tetragonal Zr2NiSi4SbTe (P4mm, #99) | r2SCAN | enthalpy of formation -0.6 eV/atom